{"formula": "BSe", "sg": "P6₃/mmc", "xc": "HSE06", "density of states within about 0.2 eV of the Fermi level [states/eV per atom]": 0.142}
{"formula": "PdSn₄", "sg": "Ccce", "xc": "LDA (VWN)", "density of states within about 0.2 eV of the Fermi level [states/eV per atom]": 0.329}
{"formula": "GeGa₂S₄", "sg": "I4̄m2", "xc": "optB88-vdW", "density of states within about 0.2 eV of the Fermi level [states/eV per atom]": 0.222}
{"formula": "FePt₃B₄", "sg": "Pmm2", "case": "on the lattice of FeNi3B4", "xc": "r2SCAN", "density of states within about 0.2 eV of the Fermi level [states/eV per atom]": 0.284}
{"formula": "Nb₂MoRu", "sg": "P4/mmm", "case": "on the lattice of Nb2MoCo", "xc": "PBEsol", "density of states within about 0.2 eV of the Fermi level [states/eV per atom]": 0.491}
{"formula": "Cr3Fe2Co2", "sg": "Cm", "xc": "EV93", "density of states within about 0.2 eV of the Fermi level [states/eV per atom]": 1.105, "spin polarisation near the Fermi level [%]": -12.11, "largest spin moment on one atom [μB]": 2.298}
{"formula": "CaZnBiSb", "sg": "I4/mmm", "case": "-1% biaxial strain in the (100) plane", "xc": "PBEsol", "density of states within about 0.2 eV of the Fermi level [states/eV per atom]": 0.224, "energy relative to the unstrained cell [meV/atom]": 0.672, "mean in-plane stress, positive in tension [GPa]": -0.453}
{"formula": "PdSi₂", "sg": "Fm3̄m", "xc": "OFR2", "density of states within about 0.2 eV of the Fermi level [states/eV per atom]": 0.300, "mean Fermi velocity [10⁵ m/s]": 7.930, "energy relative to the C2/m structure [meV/atom]": -15.36}
{"formula": "Sr₂CoGe", "sg": "R3m", "case": "-2% uniaxial strain along [0001]", "xc": "r2SCAN+rVV10", "density of states within about 0.2 eV of the Fermi level [states/eV per atom]": 1.004, "energy relative to the unstrained cell [meV/atom]": 1.847, "uniaxial stress, positive in tension [GPa]": -0.948}
{"formula": "Zr₂MnIr₂RhAl₂", "sg": "P4̄m2", "xc": "HSE03", "density of states within about 0.2 eV of the Fermi level [states/eV per atom]": 0.076}
{"formula": "La₂ZnSb₄", "sg": "P4̄m2", "xc": "r2SCAN", "density of states within about 0.2 eV of the Fermi level [states/eV per atom]": 0.342}
{"formula": "Mn₃As", "sg": "Cmcm", "xc": "PBEsol", "remark": "not the ground state", "density of states within about 0.2 eV of the Fermi level [states/eV per atom]": 0.854, "spin polarisation near the Fermi level [%]": 19.79, "largest spin moment on one atom [μB]": 2.867}
{"formula": "Ag₂CeN₂", "sg": "P3̄m1", "case": "+2.4% biaxial strain in the (0001) plane, other dimensions held", "xc": "r2SCAN", "density of states within about 0.2 eV of the Fermi level [states/eV per atom]": 0.098, "energy relative to the unstrained cell [meV/atom]": 15.87, "mean in-plane stress, positive in tension [GPa]": 7.131}
{"formula": "MnPt₂Al", "sg": "Cmmm", "xc": "rVV10", "remark": "not the ground state", "density of states within about 0.2 eV of the Fermi level [states/eV per atom]": 0.434, "mean Fermi velocity [10⁵ m/s]": 4.520, "spin polarisation near the Fermi level [%]": -11.19, "largest spin moment on one atom [μB]": 3.764, "orbital moment of the most magnetic element [μB]": 0.057}
{"formula": "SrAu₂Ga₂", "sg": "Fddd", "case": "on the lattice of SrRh2Ga2", "xc": "PBEsol", "density of states within about 0.2 eV of the Fermi level [states/eV per atom]": 0.448}
{"formula": "VIr3", "sg": "Pm-3m", "case": "at 2 GPa", "xc": "LDA", "density of states within about 0.2 eV of the Fermi level [states/eV per atom]": 0.550, "mean Fermi velocity [10⁵ m/s]": 4.820, "shear modulus (Hill average) [GPa]": 252.2, "Young's modulus (Hill average) [GPa]": 620.2, "elastic constant C11 [GPa]": 636.1, "elastic constant C12 [GPa]": 255.1}